Task: estimate the RPBE//r2SCAN+rVV10 result for the reaction N2H4 → NHNH2* + H* (dissociative adsorption) on bare Cu(111) (0.88 nm² cell) (remark: not checked against measurements).
Answer: adsorption energy before reaction (negative if bound) 0.04 eV and reaction energy (from the separated reactants to the product) 0.37 eV

Task: estimate the harmonic transition-state theory on r2SCAN+rVV10//rev-vdW-DF2 result for the reaction Al(CH3CH(CH2)CH3)2(iPr-amd)* → Al(CH3CH(CH2)CH3)(iPr-amd)* + CH3CH(CH2)CH3* on Al/Cu-terminated θ-CuAl2(101) (iPr-amd: N,N'-diisopropylacetamidinate) (remark: the same calculation in rev-vdW-DF2 missed its lab check on barriers).
Answer: log10 of the forward rate constant in s⁻¹ (200 °C) 8.6, log10 of the forward rate constant in s⁻¹ (300 °C) 9.2, log10 of the forward rate constant in s⁻¹ (400 °C) 9.7, log10 of the backward rate constant in s⁻¹ (300 °C, per site at unit coverages) -0.4 and log10 of the reaction probability per collision from the gas (300 °C) -0.8

Task: estimate the HSE06 on r2SCAN geometries result for an O atom (bonded to 3 In and 1 Zn; 2.71 Å from the defect) at an O vacancy holding two H (charge +2; as one H on metal and a hydroxyl; the missing O was bonded to 4 In; nearest metals In at 1.9 Å, In at 2.0 Å, In at 2.4 Å, In at 2.6 Å and In at 3.3 Å) in amorphous indium zinc oxide with an atomic In:Zn ratio of 2:1 (remark: such values missed their lab check; a learned potential made the glass; includes a lasting rearrangement of the glass).
Answer: quadrupole coupling C_Q of ¹⁷O 1.93 MHz

Q: What does HSE06 on r2SCAN geometries give for a Zn atom (bonded to 4 O; 2.37 Å from the defect) at interstitial H (charge -1; as a hydroxyl; nearest metals Zn at 2.3 Å, Zn at 2.4 Å, Zn at 2.5 Å, Zn at 2.6 Å and In at 2.8 Å) in amorphous InGaZnO_x (In/Ga/Zn molar ratio 2/1/3) (remark: such values missed their lab check; a learned potential made the glass; metals trap two of the electrons, and in HSE06 such forms are almost never as stable as charge +1; includes a lasting rearrangement of the glass)?
A: The quadrupole coupling C_Q of ⁶⁷Zn is 25.4 MHz.